Calculated properties

[PBE+D3(BJ)] alpha-SnO, ultrathin sheet, number of layers: 3: CBM depth below vacuum = 3.83 eV [observed: SnO (P4/nmm): electron affinity = 3.8 eV (printed film about 4 nm thick, UPS)]
[PBE] NbMo3C2N2 in P3m1, substitutional S on the N site (next to 3 Mo and 3 Nb), +1.2% (0001) epitaxial strain, dopant fraction 1/8: substitution energy = 1.45 eV
[HSE03] Cs2PdI6 in Fm-3m, neutral vacancy on the Pd sublattice, supercell size: 36 atoms (remark: doubtful): total magnetic moment per cell = 4 Bohr magnetons
[PBE+D3(BJ)] TaPtAs2Br2 in Pm: E_form = -0.34 eV atom⁻¹